We ran DFT-r2SCAN on Hf3Pt4 [R-3] and found that its R at λ = 450 nm is 43 %, its R at λ = 550 nm is 51 %, its R at λ = 633 nm is 52 % and its R at λ = 650 nm is 52 %.

When MgPt2Au8 [C2/m] is calculated with DFT-r2SCAN, the R at λ = 450 nm is 53 %, the R at λ = 550 nm is 59 %, the R at λ = 633 nm is 63 % and the R at λ = 650 nm is 63 %.

We ran DFT-r2SCAN on Rh4MgY2Si3 [P-4m2, no. 115] and found that its R at λ = 450 nm is 55 %, its R at λ = 550 nm is 50 %, its R at λ = 633 nm is 53 % and its R at λ = 650 nm is 54 %.

When Ga2AuTi [P4/mmm, no. 123] is calculated with DFT-r2SCAN, the R at λ = 450 nm is 48 %, the R at λ = 550 nm is 49 %, the R at λ = 633 nm is 50 % and the R at λ = 650 nm is 51 %.

We ran DFT-r2SCAN on Ba2AgAu2 [P4/mbm] and found that its R at λ = 450 nm is 39 %, its R at λ = 550 nm is 55 %, its R at λ = 633 nm is 56 % and its R at λ = 650 nm is 56 %.

When Ga3Cu4La2Si [P-4m2, no. 115] is calculated with DFT-r2SCAN, the R at λ = 450 nm is 50 %, the R at λ = 550 nm is 53 %, the R at λ = 633 nm is 56 % and the R at λ = 650 nm is 58 %.

We ran DFT-r2SCAN on InRh3 [I4/mmm, no. 139] and found that its R at λ = 450 nm is 67 %, its R at λ = 550 nm is 68 %, its R at λ = 633 nm is 67 % and its R at λ = 650 nm is 67 %.

We ran DFT-r2SCAN on Ga3AgCa3Ge2 [P-62m, no. 189] and found that its R at λ = 450 nm is 56 %, its R at λ = 550 nm is 64 %, its R at λ = 633 nm is 58 % and its R at λ = 650 nm is 56 %.

We ran r2SCAN+rVV10 on LaTeS [P4/nmm] and found that its R at λ = 450 nm is 20 %, its R at λ = 550 nm is 38 %, its R at λ = 633 nm is 48 % and its R at λ = 650 nm is 49 %.

We ran DFT-r2SCAN on RuCaSrO4 [I4mm, no. 107] and found that its R at λ = 450 nm is 18 %, its R at λ = 550 nm is 20 %, its R at λ = 633 nm is 13 % and its R at λ = 650 nm is 13 %.

We ran DFT-r2SCAN on EuMgPd [Pnma] and found that its R at λ = 450 nm is 50 %, its R at λ = 550 nm is 59 %, its R at λ = 633 nm is 61 % and its R at λ = 650 nm is 61 %.

When GaPdLi2 [F-43m, no. 216] is calculated with DFT-r2SCAN, the R at λ = 450 nm is 58 %, the R at λ = 550 nm is 83 %, the R at λ = 633 nm is 89 % and the R at λ = 650 nm is 90 %.

When Sn3LaBa [Cmcm, no. 63] is calculated with DFT-r2SCAN, the R at λ = 450 nm is 49 %, the R at λ = 550 nm is 45 %, the R at λ = 633 nm is 44 % and the R at λ = 650 nm is 45 %.

When AsTe3 [R-3m] is calculated with r2SCAN+rVV10, the R at λ = 450 nm is 94 %, the R at λ = 550 nm is 95 %, the R at λ = 633 nm is 96 % and the R at λ = 650 nm is 96 %.

When Ir3Rh2S8 [C2/m, no. 12] is calculated with DFT-r2SCAN, the R at λ = 450 nm is 42 %, the R at λ = 550 nm is 42 %, the R at λ = 633 nm is 42 % and the R at λ = 650 nm is 43 %.

We ran DFT-r2SCAN on Rh2Mg2Si [P4/mbm, no. 127] and found that its R at λ = 450 nm is 46 %, its R at λ = 550 nm is 50 %, its R at λ = 633 nm is 52 % and its R at λ = 650 nm is 52 %.